First-principles data

NiPtO3 (R-3) by DFT-r2SCAN → average electron effective mass 3.18 m0
C7H10O5 (P21), at 3 GPa by MS-PBEl → average electron effective mass 4.04 m0
C16H4Cl4N4 (P-1) by rVV10 (remark: doubtful) → average electron effective mass 4.08 m0
Cd4Se3Te (Cm), +1.2% biaxial strain in the (100) plane by mBJ → average electron effective mass 0.17 m0
PbH3F2NOS (P-1), at 0.5 GPa by r2SCAN+rVV10+SOC → average electron effective mass 0.75 m0
Al2SnTe (I-42d) by WC (remark: doubtful) → average electron effective mass 0.16 m0
ordered Sn0.5Si0.5O2 (P312), -1.5% biaxial strain in the (0001) plane by DFT-PBEsol → average electron effective mass 0.54 m0
ilmenite-type ZnTiO3 (R-3), +3% biaxial strain in the (0001) plane by mBJ → average electron effective mass 3.01 m0
MgZn5O6 (C222), +1.6% biaxial strain in the (010) plane by DFT-PBEsol → average electron effective mass 0.17 m0
Pb2SnZr3O9 (P4/mmm) by DFT (LDA) (remark: doubtful) → average electron effective mass 0.26 m0
Ra2Sr2SiGe (P-4m2) by AK13 (remark: doubtful) → average electron effective mass 2.03 m0
Al4SnSiS2 (I-4) by mBJ → average electron effective mass 0.41 m0
NaLiZnTe2 (I-4m2) by DFT-HSE06 → average electron effective mass 0.16 m0
Li2PbNb2O7 (I4/mmm) by DFT-PBEsol → average electron effective mass 0.43 m0
orthorhombic inverse perovskite Sr3SiO, +1.2% biaxial strain in the (001) plane by DFT-r2SCAN → average electron effective mass 0.20 m0
IrAsTe (Pca21), -0.75% uniaxial strain along [010] by DFT-PBEsol → average electron effective mass 0.65 m0
Y2Zr2S7 (Fd-3m) by MS0 → average electron effective mass 0.47 m0
stannite-type Cu2ZnGeS4, +2% uniaxial strain along [001] by DFT-PBEsol → average electron effective mass 0.10 m0
BaCaAl4Se4Te4 (C222), +1.5% uniaxial strain along [010] by EV93 → average electron effective mass 0.48 m0
GaAl4P2As3 (R3m), +3.6% shear strain between [11-20] and [0001] by AK13 → average electron effective mass 0.47 m0
MnZnSc4Se8 (F-43m) by mBJ → average electron effective mass 0.36 m0
ordered Sr0.25Ca0.75Po (Pm-3m), +1% biaxial strain in the (110) plane by DFT-r2SCAN → average electron effective mass 0.36 m0
C5H12Cl2N2Pd (P212121), at 1.5 GPa by DFT-r2SCAN (remark: doubtful) → average electron effective mass 4.69 m0
Sr3Bi2Te6 (R-3m) by DFT (LDA) → average electron effective mass 0.17 m0
ordered ZnSe0.2Te0.8 (Cm) by DFT-r2SCAN → average electron effective mass 0.12 m0
orthorhombic AgCNS, +3% biaxial strain in the (001) plane, other dimensions held by DFT-r2SCAN → average electron effective mass 0.72 m0
Pb2CdSnS4 (R-3m) by DFT-r2SCAN (remark: doubtful) → average electron effective mass 0.19 m0
YGaB2O6 (R-3) by DFT (LDA) → average electron effective mass 0.70 m0
BaSr3Zr4O12 (P-42m), +1% biaxial strain in the (001) plane, other dimensions held by DFT-r2SCAN → average electron effective mass 0.65 m0
Sn2H2Cl4 (P21/c), at 1.5 GPa by GLLB-SC → average electron effective mass 1.47 m0
CaLiP (P63/mmc) by DFT-PBEsol → average electron effective mass 0.49 m0
C2H6Hg (P21/c) by r2SCAN+rVV10 → average electron effective mass 0.82 m0